Nb<sub>4</sub>MoMn (space group #123) by r2SCAN → stiffness coefficient c<sub>11</sub> 360 GPa, stiffness coefficient c<sub>12</sub> 136 GPa, stiffness coefficient c<sub>13</sub> 136 GPa, stiffness coefficient c<sub>33</sub> 314 GPa, stiffness coefficient c<sub>44</sub> 57.9 GPa, stiffness coefficient c<sub>66</sub> 58.9 GPa
Mg<sub>4</sub>Ga<sub>5</sub>Sn (space group #123) by r2SCAN → mean Bader basin volume V<sub>Bader</sub> of Mg 6.8 Å^3, mean Bader basin volume V<sub>Bader</sub> of Ga 28.7 Å^3, mean Bader basin volume V<sub>Bader</sub> of Sn 23.9 Å^3
La7In (space group Fm-3m) by r2SCAN → mean atomic volume 34.1 A^3/atom
C<sub>12</sub>H<sub>17</sub>NOZn (space group #2) by r2SCAN+rVV10 → stiffness coefficient c<sub>44</sub> 9.6 GPa, stiffness coefficient c<sub>55</sub> 5.2 GPa, stiffness coefficient c<sub>66</sub> 4.7 GPa, stiffness coefficient c<sub>14</sub> -0.4 GPa, stiffness coefficient c<sub>15</sub> -2.1 GPa, stiffness coefficient c<sub>16</sub> 0.8 GPa
Tl<sub>2</sub>CuBr<sub>4</sub> (space group #123) by r2SCAN+U+rVV10 → per-atom electron population of the occupied Tl(6s) states 2.0, normalized first moment of the occupied Tl 6s projected density of states about the VBM -3.46 eV, per-atom electron population of the occupied Tl(6p) states 0.8, per-atom electron population of the occupied Cu(3d) states 9.5, normalized first moment of the occupied Cu 3d projected density of states about the VBM -3.71 eV, per-atom electron population of the occupied Br(4p) states 5.4
Pr<sub>6</sub>RuBr<sub>10</sub> (space group #2) by r2SCAN+rVV10 → Ru-site V<sub>zz</sub> -18.9 ×10²¹ V/m², asymmetry parameter of the electric field gradient at Ru 0.16, Ru NQCC (absolute value) 210 MHz, Ru NQR frequency ν<sub>NQR</sub> (highest line) 62.6 MHz
Ca2Pt3Ga (space group R-3m) by r2SCAN → density of states at the Fermi level with spin-orbit coupling 0.44 per eV per atom
La<sub>2</sub>Pd<sub>4</sub>PtSn<sub>3</sub> (space group #115) by r2SCAN → unscreened intraband plasma energy 4.51 eV, lowest bare plasma energy over all polarisations 2.51 eV, lowest plasmon frequency 11.69 eV, Q<sub>LSP</sub> (−ε′/ε″) at 633 nm 0.24, solar energy absorption of an opaque layer 40 %, T<sub>vis</sub> of a 10 nm film 35 %
Zr<sub>5</sub>Co<sub>4</sub>Ni (space group #123) by r2SCAN → nearest-neighbour Zr–Co distance 2.77 Å, nearest-neighbour Zr–Ni distance 2.77 Å
Tl4Ba3O9 (space group R3) by r2SCAN → formation energy from the elements -1.57 eV/atom
SrPd<sub>3</sub>Bi<sub>3</sub> (space group #176) by r2SCAN+rVV10 → mean atomic volume 25.0 A^3/atom
Eu<sub>2</sub>OCl<sub>3</sub> (space group #12) by r2SCAN → O-site V<sub>zz</sub> -2.01 ×10²¹ V/m², asymmetry parameter of the electric field gradient at O 0.93, O NQCC (absolute value) 1.24 MHz, O NQR frequency ν<sub>NQR</sub> (highest line) 0.332 MHz
MnCuAuGa (space group #216) by r2SCAN → per-atom electron population of the occupied Ga(4s) states 1.4, centroid of the occupied Ga 4s PDOS (E<sub>F</sub> = 0) -7.28 eV, per-atom electron population of the occupied Ga(4p) states 2.9, centroid of the occupied Ga 4p PDOS (E<sub>F</sub> = 0) -3.92 eV
KTaI<sub>3</sub>Cl<sub>3</sub> (space group #160) by r2SCAN+rVV10 shifted to the HSE06 gap → long-wavelength index of refraction 2.13, electronic contribution to the dielectric constant 4.54, index of refraction at 589 nm 2.67, optical birefringence (λ → ∞) 0.109, birefringence at 589 nm 0.493, direct optical absorption onset E<sub>onset</sub> at 1 μm⁻¹ 1.96 eV
Nb<sub>4</sub>GaC<sub>2</sub>As (space group #187) by r2SCAN → nearest-neighbour Nb–C distance 2.20 Å, nearest-neighbour Nb–As distance 2.65 Å, nearest-neighbour Nb–Ga distance 2.81 Å
Zr<sub>7</sub>Co<sub>2</sub>Pt<sub>2</sub> (space group #44) by r2SCAN → product of resistivity and electron mean free path along the least favourable axis 45.4 ×10⁻¹⁶ Ω m²